Simulation summary

Q: What does r²SCAN+U give for Ba₂NpMoO₆ in I4/m?
A: The enthalpy of formation is -3.1 eV/atom.

Task: estimate the r²SCAN+rVV10 result for PaGe3 in Pm-3m.
Answer: density ρ 9.79 g/cm^3, energy above the convex hull of competing phases -65 meV atom⁻¹, cohesive energy per atom 5.20 eV/atom and DOS at the Fermi level 0.63 per eV per atom

Q: What does a hydrogen-like model (on r²SCAN+rVV10's band mass) give for a Li substitutional on Be in Hg₂BeTe₃ in Cmc2₁ (remark: a hydrogen-like estimate)?
A: The acceptor level above the VBM is 0.02 eV and the deepest defect energy level (above the VBM or below the CBM, whichever is closer) is 0.02 eV.

Q: What does r²SCAN give for the (110) facet of PmAg₂Cd in Fm-3m?
A: The surface energy γ is 0.9 J m-2.

Q: What does HSE give for Mg₂P₂Se₆ in R-3?
A: The calculated band gap Eg is 3.0 eV.

Q: What does r²SCAN give for Mg₂Pd₅Sb in Pbam?
A: The density ρ is 9.15 g/cm^3, the energy above the convex hull of competing phases is -56 meV atom⁻¹, the cohesive energy per atom is 3.95 eV/atom and the DOS at the Fermi level is 0.39 per eV per atom.

Task: estimate the r²SCAN result for Ca₃Pt₂Ga₂ in Pbcm.
Answer: density ρ 6.91 g/cm^3, energy above the convex hull of competing phases -32 meV atom⁻¹, cohesive energy per atom 4.26 eV/atom and DOS at the Fermi level 0.37 per eV per atom

Q: What does r²SCAN give for the (021) facet of Hf₅Zr₃N₂ in Ibam?
A: The r2SCAN E_ads(H₂O, molecular) is -0.84 eV.

Q: What does r²SCAN give for the (211) facet of AgAl₂ in I4/mcm?
A: The surface energy γ is 0.8 J m-2.

Q: What does r²SCAN give for the (112) facet of Pt₂HfGe in Cmcm (slab: large)?
A: The Ead of C using r²SCAN is 2.91 eV, the Ead of O using r²SCAN is -0.53 eV and the r²SCAN adsorption energy difference ΔE_C* − ΔE_O* is 3.444 eV.

Q: What does r²SCAN give for the (11-20) surface of Ca3ZnMnO6 in R-3c?
A: The ionization energy is 3.9 eV.

Task: estimate the r²SCAN+rVV10 result for Sc₆ZnTe₂ in Pnma (remark: the magnetic order is undecided).
Answer: largest atom-resolved magnetic moment 0.09 Bohr magnetons, saturation magnetic polarisation Js 0.01 T, spin polarization ratio at the Fermi energy (absolute value) 0.00 % and energy of the lowest non-ferromagnetic order relative to the ferromagnetic state 1 meV per magnetic atom